Calculated properties

PET-OMat-S (machine-learned potential) predicts that ordered Mg0.25Hg0.25Zn0.25Cd0.25S (Cm, no. 8) has a bulk modulus B_0 of 56 GPa.
SevenNet-l3i5 (machine-learned potential) predicts that Sc2ZrZn (P4/mmm) has a bulk modulus B_0 of 63 GPa.
HSE gives Zr3TiNi4Ge4 (P-43m) a bulk modulus B_0 of 154 GPa.
GGA-PBEsol predicts that CuSnSbSe3 (P2_1/m, no. 11) has a bulk modulus B_0 of 41 GPa.
PET-MAD-S 1.6 (machine-learned potential) predicts that RbHg2InTe4 (I222, no. 23) has a bulk modulus B_0 of 14 GPa.
SevenNet-l3i5 (machine-learned potential) gives LaRu2NiGa4 (R-3m, no. 166) a bulk modulus B_0 of 123 GPa.
HSE gives Rb2OsO4 (I-42m, no. 121) a bulk modulus B_0 of 15 GPa.
PBEsol+D3 gives GaB3N4 (P-43m, no. 215) a bulk modulus B_0 of 324 GPa.
PET-OMat-S (machine-learned potential) gives Fe4Co8InGa3 (Pm-3m) a bulk modulus B_0 of 181 GPa.
LDA gives cubic perovskite potassium tantalum oxide a bulk modulus B_0 of 224 GPa. As measured, KTaO3 (Pm-3m) has a bulk modulus of 230 GPa.
GGA-PBEsol predicts that Ni2AuIn2 (P4/mbm, no. 127) has a bulk modulus B_0 of 131 GPa.
MACE-MPA-0 (machine-learned potential) gives Rb2KTa3O9 (P3m1, no. 156) a bulk modulus B_0 of 103 GPa.
SevenNet-0 (machine-learned potential) predicts that MgZrSb (P4/nmm) has a bulk modulus B_0 of 50 GPa.
SevenNet-l3i5 (machine-learned potential) gives Y2Rh2In (Immm, no. 71) a bulk modulus B_0 of 102 GPa.
r²SCAN predicts that ordered Mg0.25Hg0.25Zn0.5Te (I-4, no. 82) has a bulk modulus B_0 of 44 GPa.
PET-OMat-S (machine-learned potential) gives ordered ScHf0.5Zr0.5Rh6 (I4/mmm, no. 139) a bulk modulus B_0 of 203 GPa.